Simulation summary

| Crystal | System | Theory | Magnitude of the imaginary frequency [cm-1] | Total Hirshfeld charge on the first reactant's atoms [e] | Net spin population on the first reactant's atoms |
|---|---|---|---|---|---|
| transition state of the gas-phase reaction MoCp2 + Si(OH)2(OSiH3)2 → MoH(OSi(OH)(OSiH3)2)Cp2 | triplet path; second reactant: a molecular model of a geminal silanol; surface modeled: silica | ωB97X-D3(BJ) | 732 | 0.55 | 1.87 |
| transition state of the gas-phase oxidative addition Ir(EtCp)(CO) + CH4 → IrH(EtCp)(CH3)(CO) | along the triplet reaction coordinate | ωB97X-D3(BJ) | 914 | 0.00 | 1.79 |